Calculated properties

crystal  symmetry  system  method  remark  result  observed
tetragonal Sr2Pd3AuGa4  P-4m2, #115  neutral V_{Ga} center (site 3 of 3), 30-atom supercell  HSE06  -  average DOS within approximately ±0.4 eV of the Fermi level 0.378 states/eV per atom  -
orthorhombic Bi2SSe2  Pnma, #62  (0 0 1)-oriented surface, d_slab = 17.3 Å  HISS  doubtful: it includes the strain energy of another functional's geometry  E_surf 0.28 J m⁻²  -
monoclinic PbBiO2F  P21/m, #11  -  HSE06  -  minimum nearest-neighbour distance 2.264 Å  -
monoclinic Pt4Ni5  C2/m, #12  (1 1 0)-oriented surface, d_slab = 6.7 Å  PBEsol  -  average DOS within approximately ±0.2 eV of the Fermi level 1.593 states/eV per atom; spin polarization ratio near the Fermi energy -67.44 %; highest spin magnetic moment among all atomic sites 0.893 μ_B  -
Hf2PtS3Se3  -  2D sheet  LDA  doubtful  E_vac − E_VBM 6.02 eV  -
FeAsSe  P21/c  -  MACE-MPA-0 (machine-learned potential)  -  V/N 15.8 A^3/atom  -
tetragonal RhCu8  I4/mmm, #139  (1 1 0)-oriented surface, d_slab = 16.1 Å  LDA  doubtful: it includes the strain energy of another functional's geometry  E_surf 2.17 J m⁻²  -
mitrofanovite Pt3Te4  -  Ru_{Pt} center (next to 6 Te), 1 of 12 replaced  r2SCAN  -  lattice constant a 4.004 Å; lattice parameter c 36.74 Å; mean dopant-site bond length (CN = 6) 2.649 Å; atomic volume change ΔΩ/Ω0 -0.820 %  -
Ge2AlTaO6  -  Bi_{Ge} center in a sheet, 1 of 6 replaced  PBEsol  doubtful  E_vac − E_VBM 3.40 eV  -
rhombohedral MgPb3S2Se2  R-3m, #166  (10-10)-oriented surface, d_slab = 4.7 Å  PBEsol  -  E_vac − E_CBM 3.31 eV  -
rhombohedral ordered K0.5Na0.5HgBr3  R-3, #148  -  PBEsol  -  ΔEf -1.06 eV per atom  -
triclinic TiSn3S5Se3  P1, #1  neutral V_{S} center (site 3 of 5), 24-atom supercell  r2SCAN-L  -  average DOS within approximately ±0.4 eV of the Fermi level 0.182 states/eV per atom  -
Nb8Ru  I4/mmm  -  HSE06  -  calculated electronic band gap 0.00 eV  -
monoclinic antimony(III) selenide  P21/m, #11  (0 1 0)-oriented surface, d_slab = 6.0 Å  r2SCAN+SOC  doubtful: it includes the strain energy of another functional's geometry  E_surf 0.31 J m⁻²  -
monoclinic CaSn2Se3  C2/m, #12  (0 1 0)-oriented surface, d_slab = 12.7 Å  LDA  doubtful: it includes the strain energy of another functional's geometry  E_surf 0.56 J m⁻²  -
cubic VCrIrSi  F-43m, #216  (1 1 0)-oriented surface, d_slab = 8.2 Å  r2SCAN  doubtful: it includes the strain energy of another functional's geometry  E_surf 2.12 J m⁻²  -
AlB2-type zirconium diboride  P6/mmm, #191  (10-11)-oriented surface, d_slab = 12.9 Å  r2SCAN  -  average nearest-neighbor distance 2.032 Å; z_max − z_min of the slab's atomic positions 11.29 Å; minimum nearest-neighbour distance 1.775 Å  -
triclinic antimony(III) sulfide  P-1, #2  2D sheet, number of layers: 1  HSE12s  -  calculated lowest direct bandgap 3.257 eV; harmonic mean of the directional hole effective masses 1.156 m_e  bulk Sb2S3 (Pnma): smallest direct gap 1.72 eV (single crystal, direct, optical absorption)
monoclinic Ba4In2O  P21/m, #11  -  HSE06  -  average DOS within approximately ±0.4 eV of the Fermi level 0.615 states/eV per atom  -
monoclinic CsPdBr3  C2/c, #15  (1 1 0)-oriented surface, d_slab = 6.3 Å  PBEsol  -  E_surf 0.10 J m⁻²  -
Ca4NiO6  R-3c  Co substituting for Ni, 1 in 4  r2SCAN  -  total spin magnetic moment of the cell 1 μ_B; highest spin magnetic moment among all atomic sites 0.786 μ_B  -
triclinic Cs4IrS2O2  P-1, #2  -  SevenNet-0 (machine-learned potential)  -  ΔEf -0.99 eV per atom  -
monoclinic Pb2Zr3O8  C2/m, #12  -  PBEsol  -  V/N 15.6 A^3/atom  -
rhombohedral Te2As2Se  R-3m, #166  -  rVV10  -  ΔEf -0.05 eV per atom  -